compound & system & method & remark & result \\
\hline
clean Ru(0001) & (cyclopentadienyl)tris(dimethylamido)hafnium adsorbed on a full inhibitor layer of (dimethylamino)trimethylsilane (bound by SiMe3(NMe2) → SiC5H14N* + ½ H2; 1.9 per nm²), less one molecule per cell,, 1.57 nm² periodic slab, gas held at 10 Pa & transition-state theory on r²SCAN+rVV10 & not checked against measurements; with estimated vibrations & lg θeq for molecular adsorption at 250 °C, with no reactions considered 0.0 \\
ferroelectric o-phase (Pca21) Hf0.5Zr0.5O2 (001) layer between two grounded Ti-terminated TiN (111) contacts & 8 cation planes thick, ordered alloy, rock-salt TiN strained to fit the film, abrupt single-domain model, polarization counted from cubic fluorite, with Ti in place of all the outermost cations at its top interface, polarized toward the top interface, at the interface that the polarization points toward & r²SCAN+rVV10 & not checked against measurements; the film became distorted at an interface; the film reconstructed here & areal number density of film O to electrode Ti contacts 22.7 per nm²; d_min(O_film–Ti_electrode) 2.04 Å; average O(film)–Ti(electrode) contact distance 2.10 Å; contact density N/A for Ti(film)–Ti(electrode) pairs 24.0 per nm²; shortest interatomic distance between titanium in the film and titanium in the electrode 2.71 Å; average length of contacts between film Ti and electrode Ti atoms 3.18 Å \\